First-principles data

crystal & symmetry & method & superconducting temperature by isotropic Eliashberg theory in r2SCAN [K] & expt. \\
\hline
GaTi3N2 & P63/mmc & isotropic Eliashberg theory in r²SCAN & 5.4 & - \\
Cu3Sn & P63/mmc & isotropic Eliashberg theory in r²SCAN & 0.0 & Cu3Sn (phase not stated): superconducting temperature = 1.31 K \\
GaSnO2 & R-3m & isotropic Eliashberg theory in r²SCAN & 0.1 & - \\